Calculated properties

orthorhombic TiNbAl$_{2}$ (Cmmm) by r2SCAN => density 4.94 g/cm³, energy above competing phases 24 meV/atom, cohesive energy 4.99 eV/atom, states at Fermi level 0.60 per eV per atom
monoclinic AgAuSe (C2/m) by r2SCAN => density 9.63 g/cm³, energy above competing phases 8 meV/atom, cohesive energy 3.06 eV/atom
tetragonal Y$_{2}$W$_{2}$O$_{7}$ (I4$_{1}$/a) by r²SCAN+U => density 7.95 g/cm³, energy above competing phases 46 meV/atom
triclinic Sr$_{7}$LaIr$_{4}$Nb$_{4}$O$_{24}$ (P1) by r2SCAN => density 7.44 g/cm³, energy above competing phases 61 meV/atom, cohesive energy 6.09 eV/atom, states at Fermi level 0.17 per eV per atom
monoclinic Hf$_{5}$TiN$_{6}$ (C2/m) by r2SCAN => density 12.56 g/cm³, energy above competing phases 39 meV/atom, cohesive energy 7.37 eV/atom, states at Fermi level 0.32 per eV per atom
hexagonal TaWGe (P$\bar{6}$2m) by r2SCAN => density 15.20 g/cm³, energy above competing phases 66 meV/atom, cohesive energy 6.76 eV/atom, states at Fermi level 0.28 per eV per atom
orthorhombic SrCu$_{3}$Al$_{2}$ (Pnma) by r2SCAN => density 5.14 g/cm³, energy above competing phases 29 meV/atom, cohesive energy 3.72 eV/atom, states at Fermi level 0.41 per eV per atom
orthorhombic Ba$_{4}$Sc$_{3}$TcO$_{12}$ (Cmmm) by r2SCAN => density 5.75 g/cm³, energy above competing phases -53 meV/atom, cohesive energy 6.13 eV/atom